First-principles data

At the PBE level, the neutral Y vacancy (next to 12 Al and 4 Y) in LaY3Al8 (P-4m2) (24-atom cell, from the pure elements) shows a defect formation enthalpy ΔHf of 2.19 eV.
At the SevenNet-l3i5 (machine-learned potential) level, a neutral In antisite on the Cd site in pseudocubic CdIn2Se4 (28-atom cell, from the pure elements) shows a defect formation enthalpy ΔHf of 0.01 eV.
At the PBEsol level, a neutral Zn vacancy in ZnO (Imm2) (under -4.5% of biaxial strain in the (110) plane, 32-atom cell, O-rich) shows a defect formation enthalpy ΔHf of 2.38 eV.
According to r²SCAN, the neutral Pb vacancy in A15 Nb3Pb (Pm-3n) (32-atom cell, Pb-rich) has a defect formation enthalpy ΔHf of 3.75 eV.
According to rev-vdW-DF2, a neutral Mo-on-Se antisite (next to 3 Mo) in NbMoSe4 (P-6m2) (24-atom cell, from the pure elements) has a defect formation enthalpy ΔHf of 4.46 eV.
According to PBE, a neutral Zr antisite on the Ti site (site 2 of 2) in HfZrTi2O8 (I-4) (24-atom cell, from the pure elements) has a defect formation enthalpy ΔHf of -0.77 eV.
At the PBEsol level, a neutral S antisite on the Mo site in MoReS2Te2 (Imm2) (24-atom cell, from the pure elements) shows a defect formation enthalpy ΔHf of 3.15 eV.
According to PBEsol, the neutral N vacancy in HfTaN2 (P-6m2) (36-atom cell, from the pure elements) has a defect formation enthalpy ΔHf of 3.34 eV.
According to PBEsol, the neutral P vacancy (next to 1 Al, 1 Ga and 2 In) in In2AlGaP3As (Amm2) (32-atom cell, from the pure elements) has a defect formation enthalpy ΔHf of 2.73 eV.
According to PBE, a neutral Nb antisite on the Ti site in TiNbCo4 (F-43m) (24-atom cell, from the pure elements) (remark: doubtful: it includes the strain energy of another functional's geometry) has a defect formation enthalpy ΔHf of 0.60 eV.
At the r²SCAN+rVV10 level, a neutral Se antisite on the Te site (next to 2 Bi and 1 Sb) in BiSb3Se3Te3 (Pm) (40-atom cell, from the pure elements) (remark: doubtful: it includes the strain energy of another functional's geometry) shows a defect formation enthalpy ΔHf of -0.31 eV.
According to PET-OMat-S (machine-learned potential), the neutral S vacancy (site 1 of 5) in W4S5Se3 (P3m1) (36-atom cell, from the pure elements) (remark: doubtful: it includes the strain energy of another functional's geometry) has a defect formation enthalpy ΔHf of 3.11 eV.